Simulation summary

Calculations on Sr2PdCu3Ge4 in #115 with DFT (r2SCAN) yield an interband part of Im ε(ω) at a photon energy of 3 eV of 6.6 and an interband part of Im ε(ω) at a photon energy of 5 eV of 7.2.
Calculations on In3Sn2Bi in #11 with DFT (r2SCAN) yield an interband part of Im ε(ω) at a photon energy of 3 eV of 7.5 and an interband part of Im ε(ω) at a photon energy of 5 eV of 2.9.
With DFT (r2SCAN), we obtain for Sc4TiTa3N8 in R-3m an interband part of Im ε(ω) at a photon energy of 0.5 eV of 48, an interband part of Im ε(ω) at a photon energy of 0.75 eV of 11, an interband part of Im ε(ω) at a photon energy of 1 eV of 5.9, an interband part of Im ε(ω) at a photon energy of 1.25 eV of 29, an interband part of Im ε(ω) at a photon energy of 1.5 eV of 15 and an interband part of Im ε(ω) at a photon energy of 2 eV of 4.9.
Calculations on Sr3Al4 in #71 with DFT (r2SCAN) yield an interband part of Im ε(ω) at a photon energy of 0.5 eV of 27, an interband part of Im ε(ω) at a photon energy of 0.75 eV of 26, an interband part of Im ε(ω) at a photon energy of 1 eV of 20, an interband part of Im ε(ω) at a photon energy of 1.25 eV of 22, an interband part of Im ε(ω) at a photon energy of 1.5 eV of 24 and an interband part of Im ε(ω) at a photon energy of 2 eV of 10.
With DFT (r2SCAN), we obtain for Y3MgPd8 in #160 an interband part of Im ε(ω) at a photon energy of 3 eV of 11 and an interband part of Im ε(ω) at a photon energy of 5 eV of 6.8.
With DFT (r2SCAN), we obtain for VCo3In2 in P4/mmm an interband part of Im ε(ω) at a photon energy of 3 eV of 17 and an interband part of Im ε(ω) at a photon energy of 5 eV of 12.
Calculations on Bi in I4/mmm with r²SCAN+rVV10 yield an interband part of Im ε(ω) at a photon energy of 0.5 eV of 59, an interband part of Im ε(ω) at a photon energy of 0.75 eV of 25, an interband part of Im ε(ω) at a photon energy of 1 eV of 22, an interband part of Im ε(ω) at a photon energy of 1.25 eV of 12, an interband part of Im ε(ω) at a photon energy of 1.5 eV of 7.7 and an interband part of Im ε(ω) at a photon energy of 2 eV of 8.5.
Calculations on CaMgCuAl in #12 with DFT (r2SCAN) yield an interband part of Im ε(ω) at a photon energy of 0.5 eV of 99, an interband part of Im ε(ω) at a photon energy of 0.75 eV of 53, an interband part of Im ε(ω) at a photon energy of 1 eV of 47, an interband part of Im ε(ω) at a photon energy of 1.25 eV of 24, an interband part of Im ε(ω) at a photon energy of 1.5 eV of 19 and an interband part of Im ε(ω) at a photon energy of 2 eV of 13.